According to PBEsol, the band of the Si-O stretch of O bonded to two Si (mixed with the O-Si stretch of SiH3 bonded to O; umbrella of SiH3 bonded to O; one mode per cell) at the reacting site before the step O-H* + O-SiH3* → (O)2SiH2* + H2 (earlier: SiH3(NiPr2) binds at O-H and loses NiPr2 as HNiPr2) on amorphous SiO2 with a surface OH density of 4.1 nm⁻² (simulation cell of 1.5 nm²) (remark: not checked against measurements; one small patch, and a learned potential made the glass; rough, from few k-points) has an infrared intensity (per cell, summed over both in-plane directions) of 280 km/mol.
According to PBEsol, the band of the rock of SiH3 bonded to Ge (2 modes per cell) at the reacting site before the step SiH3* → SiH* + H2(g) (at two bonded surface atoms (Ge-SiH3 and Ge-H)) on otherwise H-covered Si(110) (1.3 nm² cell) (remark: not checked against measurements) has an infrared intensity (per cell, field normal to the surface) of 1.7 km/mol.
At the r2SCAN+rVV10 level, the band of the Si-N stretch of NH2 bonded to Si (mixed with the motion of the slab's own bonds; one mode per cell) at the reacting site before the step N-H* + SiH2I2 → N-SiH2I* + HI on (0001) face of beta-Si3N4 carrying 6.0 NH2 sites and 6.0 NH sites per nm² (simulation cell of 1.5 nm²) (remark: not checked against measurements) shows an infrared intensity (per cell, field normal to the surface) of 21 km/mol.
At the rev-vdW-DF2 level, the band of the bend of OH bonded to two Hf (the 2nd highest in wavenumber of 5 such; 2 modes per cell) on amorphous HfO2 with 6.7 OH per nm² (1.2 nm² cell) (remark: not checked against measurements; one small patch, and a learned potential made the glass) shows an infrared intensity (per cell, field normal to the surface) of 13 km/mol.